low-cristobalite SiO2 (101) facet terminated by single silanols at 4.9/nm², surface O atom (bonded to H and Si, and to Ru of the adsorbate; 0.3 Å below the adsorbate-free surface's top heavy atom) beside the adsorbed product of the step Ru(chd)(CO)3 → Ru(chd)(CO)2* + CO (chd = 1,3-cyclohexadiene), at a coverage of 0.61/nm²; r2SCAN+rVV10 (remark: the product may have lower forms); r(O-H): 0.97 angstrom; r(O-Si): 1.65 angstrom; oxygen–ruthenium bond distance to the adsorbate: 2.33 angstrom